Simulation summary

crystal	system	functional	remark	result
interface between crystalline Ta₃MoC₄ and amorphous HfSiO₄	-	DFT (r2SCAN)	a learned potential made the glass; this method failed its lab check	effective work function 4.516 eV
gallium replacing silicon at the interface between NiSi₂(110) and Si(110)	sheet concentration of 1.59×10¹⁴ atoms/cm²	DFT (r2SCAN)	an idealized interface; this method failed its lab check	energy relative to the main interface site (in place of Si, in the interior of NiSi2) -0.08 eV
interface between crystalline Zr₃Mg and amorphous HfSiO₄, with 7 interfacial O atoms per nm²	-	DFT (r2SCAN)	a learned potential made the glass	work function of the parted electrode 3.447 eV; unrelaxed work of separation 2.027 J/m²
Fd-3m Ca2Ta2O7(100) on I4/mmm Ca4P2O(001)	-	r²SCAN+rVV10 with HSE06 band edges	-	valence offset (film less substrate) -2.13 eV; conduction offset (film less substrate) -0.46 eV
GaP₀.₅₆₂₅As₀.₄₃₇₅/In₀.₀₆₂₅Al₀.₈₇₅Ga₀.₀₆₂₅P interface (substrate: AlP₀.₈₇₅Sb₀.₁₂₅(110))	-	HSE06 + spin-orbit coupling	-	electron barrier from the first layer into the second -0.535 eV; hole barrier from the first layer into the second 0.713 eV; calculated first layer's gap 1.999 eV; calculated second layer's gap 2.178 eV
Ba₂ZnO₃ (001) (C2/c) deposited on BaTiO₃ (100) (P4mm)	-	r²SCAN+rVV10	-	work of separation 2.44 J/m²; shortest distance across 1.82 Å; interface dipole -2.80 eV
Cr (110)/BeAl₂O₄ (101)	-	r²SCAN+rVV10 with HSE06 band edges	-	electron barrier 3.52 eV
ZrB₂ contact to β-Ga₂O₃ (001)	-	r²SCAN with HSE06 band edges	this method failed its lab check	electron barrier 0.29 eV; hole barrier 3.89 eV